1. rubidium auride (RbAu) [Fm-3m, cubic], carriers: holes: PBEsol, with HSE06's band energies size of the Seebeck coefficient with 10¹⁸ holes per cm³, by that model 630 μV/K, holes' density-of-states mass on HSE06's bands 3.93 mₑ